Computed values

PBEsol+D3 predicts that CsLiBr<sub>2</sub> in Immm has a calculated band gap of 4.4 eV. GGA-PBEsol gives the (110) surface of Ba8ZnGa2 in C2/m (11.0 Å film) a calculated band gap of 0.0 eV. HSE gives the (100) facet of BaSrW<sub>2</sub>O<sub>8</sub> in I-4m2 (3.9 Å thick layer) a calculated band gap of 6.1 eV. MS-PBEl predicts that TaB in Fm-3m has a calculated band gap of 0.0 eV. When TaB (Cmcm) is measured, the band gap is 0 eV (a metal, no gap). HISS predicts that the (100) facet of YCuOSe in P4/nmm (9.6 Å thick layer) has a calculated band gap of 2.0 eV. When bulk YCuOSe (tetragonal, P4/nmm) is measured, the optical gap is 2.58 eV (powder, direct, diffuse reflection). HSE predicts that the (001) facet of CdAs<sub>2</sub> in P4<sub>1</sub>2<sub>1</sub>2 (5.1 Å thick layer) has a calculated band gap of 1.8 eV. Measurements on bulk CdAs2 (I4122) find a band gap of 1.0 eV (298 K). HISS gives CsRbPdH<sub>4</sub> in I-4m2 a calculated band gap of 4.2 eV. HSE gives SmAgPb in P6<sub>3</sub>mc a calculated band gap of 0.0 eV.